Within DFT-PBEsol, the (10-10) surface of Au7Ag2 (space group P-31m) (8.6 Å film) is found to have an electron work function of 4.81 eV. Within WC, the (110) surface plane of SnPtGe (space group F-43m) (4.4 Å film) is found to have an electron work function of 4.49 eV. The (010) surface plane of ScZnSn (space group Pnma) (8.6 Å film) was studied in HSEsol, where its electron work function equals 4.33 eV. A sheet of Pt3SSe2Te3 (space group Cm) (2 layers) was studied in r2SCAN+rVV10 (remark: doubtful), where its electron work function equals 5.55 eV. A slab model of the (100) surface of BaPt4Si4 (about 13 Å thick (on the ordered crystal's own axes), with Cu for the outermost Pt) was studied in DFT (LDA), where its electron work function equals 4.08 eV. Within DFT-HSE06, the (11-20) surface of Hf3RhS6 (space group R-3) (9.1 Å film) is found to have an electron work function of 4.94 eV. Within DFT-r2SCAN, the (110) surface plane of BaSr2Ca3 (space group P4/mmm) (13.0 Å film) (remark: doubtful: the cells may differ in a second way, such as a distortion that only some of them made, so their differences needn't come from the stated change) is found to have an electron work function of 2.57 eV. Within DFT-PBEsol, the (110) surface plane of FePt4 (space group I4/m) (8.7 Å film) is found to have an electron work function of 5.28 eV. Within DFT-PBEsol, the (010) surface of Ca2Mn2P2N (space group C2/m) (7.4 Å film) is found to have an electron work function of 3.96 eV. Within DFT-HSE06, the (010) surface plane of Au2Sn2Sb (space group Cmc21) (6.3 Å film) is found to have an electron work function of 4.33 eV. The (010) surface of Y2RhSn (space group P21/m) (7.7 Å film) was studied in DFT-r2SCAN, where its electron work function equals 3.36 eV. The (100) surface plane of BaSc2As2 (space group I4/mmm) (4.4 Å film) was studied in DFT-PBEsol, where its electron work function equals 3.26 eV.